Computed values

formula  symmetry  case  theory  calculated direct gap E_g,dir [eV]
YGe2TaO8  I-4m2  on the lattice of ScGe2TaO8  SCAN  4.399